{"compound": "AlTi2B2", "space_group": "Cmmm, No. 65", "method": "r2SCAN meta-GGA", "cell volume per atom [Å³ per atom]": 11.3}
{"compound": "MoCo2ZnAl4", "space_group": "I4/mmm", "method": "r2SCAN meta-GGA", "cell volume per atom [Å³ per atom]": 13.0}